{"compound": "K2Ca3Si3O10", "space_group": "P-1", "method": "DFT-r2SCAN", "bulk over shear modulus": 1.39, "longitudinal sound speed [km/s]": 6.29, "transverse sound speed [km/s]": 3.82, "mean sound speed [km/s]": 4.22, "Debye temperature [K]": 526, "minimum lattice thermal conductivity [W/(m K)]": 1.4}
{"compound": "Zn2MnWN4", "space_group": "I-42m", "method": "DFT-r2SCAN", "bulk over shear modulus": 2.55, "longitudinal sound speed [km/s]": 5.72, "transverse sound speed [km/s]": 2.90, "mean sound speed [km/s]": 3.26, "Debye temperature [K]": 419, "minimum lattice thermal conductivity [W/(m K)]": 1.2}